Computed values

compound & symmetry & system & theory & remark & E$_b$,n (classical, CC diagram, q = 0 before capture) [eV] \\
\hline
orthorhombic hafnia (HfO$_2$) & Pca2$_1$ & Al substitutional on Hf, spin state with total moment 1 μB for defect charge 0 and 0 μB for defect charge -1 & HSE & the same atoms are lower as another defect; such barriers missed their lab check, and real ones can be far lower & 2.33 \\